Calculated properties

| Crystal | Symmetry | Functional | Result | expt. |
|---|---|---|---|---|
| orthorhombic ZrSi₄CGe₄ | Imm2 | r²SCAN | density 4.209 g cm⁻³; mean nearest-neighbour distance 2.266 Å; lattice constant a 3.661 Å; lattice constant b 3.899 Å; c-axis length 27.97 Å; average nearest-neighbor distance at the 2-coordinate Zr site 2.169 Å | - |
| rhombohedral Ru₂PtNiAl₄ | R3̄m | GGA-PBEsol | density 8.967 g cm⁻³; mean nearest-neighbour distance 2.517 Å; lattice constant a 4.194 Å; c-axis length 20.56 Å; average nearest-neighbor distance at the 8-coordinate Pt site 2.601 Å | - |
| orthorhombic Sn₂GePb₅ | Pmm2 | GGA-PBEsol | density 7.611 g cm⁻³; mean nearest-neighbour distance 2.819 Å; lattice constant a 4.650 Å; lattice constant b 9.413 Å; c-axis length 6.710 Å; average nearest-neighbor distance at the 4-coordinate Pb site 2.919 Å | - |
| monoclinic RuCo₃ | C2/m | GGA-PBE | density 9.939 g cm⁻³; mean nearest-neighbour distance 2.505 Å; lattice constant a 8.399 Å; lattice constant b 2.550 Å; c-axis length 4.405 Å; conventional unit-cell parameter β 100.2 degrees | - |
| Co | Im-3m | GGA-PBE | density 8.855 g cm⁻³; mean nearest-neighbour distance 2.430 Å; lattice constant a 2.806 Å; average nearest-neighbor distance at the 8-coordinate Co site 2.430 Å | a = 2.827 Å (bcc); Co (hcp, P63/mmc): density = 8.862 g/cm³ |
| orthorhombic NaAuClI | Pmm2 | PBE+D3(BJ) | density 5.951 g cm⁻³; lattice constant a 4.549 Å; lattice constant b 5.086 Å; c-axis length 4.610 Å; average nearest-neighbor distance at the 8-coordinate Na site 3.165 Å | - |
| InBN2 | P-6m2 | r²SCAN+rVV10 | density 4.517 g cm⁻³; mean nearest-neighbour distance 1.872 Å; lattice constant a 3.243 Å; average nearest-neighbor distance at the 3-coordinate In site 1.872 Å | - |
| tetragonal BaWSb₂ | I4/mmm | GGA-PBEsol | density 8.485 g cm⁻³; mean nearest-neighbour distance 2.976 Å; lattice constant a 4.171 Å; c-axis length 25.41 Å; average nearest-neighbor distance at the 8-coordinate W site 2.857 Å | - |